BaCuGa2 (Cmcm, orthorhombic), (110)-oriented surface, film 7.8 angstroms in thickness
functional: GGA-PBEsol
mean distance to the nearest neighbour: 2.647 Å
distance between the film's outermost nuclei: 6.102 Å
shortest distance between two atoms: 2.411 Å

sodium diselenide (P63/mmc, hexagonal), Cl at the Se position, 1/16 substitution
functional: GGA-PBEsol
remark: doubtful
substitution energy: -0.96 eV

AlAu6La2 (P-3m1, trigonal)
functional: GGA-PBEsol
elastic constant C33: 150.5 GPa
elastic constant C44: 31.95 GPa
Poisson's ratio (Hill average): 0.393
longitudinal speed of sound in a polycrystal: 3.270 km/s
transverse speed of sound in a polycrystal: 1.373 km/s
elastic Debye temperature: 167.7 K

Ga4In4Se7Te (P1, triclinic), neutral vacant Ga site (site 2 of 4), 32-atom simulation cell
functional: r2SCAN+rVV10
net spin moment of the cell: 0.996 μB
largest spin moment on one atom: 0.125 μB

Al5Ni2Zr (I4/mmm, tetragonal), (100)-oriented surface, film 10.0 angstroms in thickness
functional: r2SCAN+SOC
remark: doubtful: it includes the strain energy of another functional's geometry
surface energy: 1.91 J/m²

Hf3RuZn2, thin (110)-oriented layer, thickness ~9 Å, Os replacing the outermost Ru atoms
functional: r²SCAN
density of states within about 0.2 eV of the Fermi level: 0.665 states/eV per atom

HfMgPt2Sb2 (Fdd2, orthorhombic), neutral Mg-on-Pt antisite, 24-atom simulation cell
functional: r²SCAN
mean outward shift of the defect site's first shell of neighbours: 0.087 Å
largest shift of a host atom: 0.302 Å

GeO4Si (Pc, monoclinic), (010)-oriented surface, film 7.1 angstroms in thickness
functional: HSE06@PBE
ionization energy: 9.31 eV